Task: estimate the SevenNet-0 (machine-learned potential) result for Al8Mo in I4/mmm, #139 (remark: doubtful: it relaxed to a cell whose proportions differ from the given one's by over 8%).
Answer: wavenumber of the lowest-lying optical phonon at the Brillouin zone centre (negative if imaginary) 82.23 cm-1

Task: estimate the OFR2 result for Pb2IrO4 in I4/mmm.
Answer: calculated bandgap 0.00 eV

Q: What does SevenNet-0 (machine-learned potential) give for CoRhScSi2 in C2, #5?
A: The bulk modulus B is 159 GPa.

Task: estimate the HSE06 result for Ga4NP2As in P3m1, #156 (ordered, space group P3m1, 20% unlike pairs).
Answer: density of states within about 0.4 eV of the Fermi energy 0.035 states/eV per atom

Q: What does PET-OMAD-S (machine-learned potential) give for Ba2Ag2SnSe4S in Cm?
A: The V/N is 25.5 A^3/atom.

Q: What does SevenNet-l3i5 (machine-learned potential) give for Bi2La in Pnma, #62?
A: The wavenumber of the lowest-lying optical phonon at the Brillouin zone centre (negative if imaginary) is 32.62 cm-1.

Task: estimate the rSCAN result for PbPtSr in P213, #198 ((001) in-plane biaxial strain of +1.5%).
Answer: density of states within about 0.4 eV of the Fermi energy 0.487 states/eV per atom

Q: What does r2SCAN give for Rb3TaSeTe3 in R3m?
A: The V/N is 42.2 A^3/atom.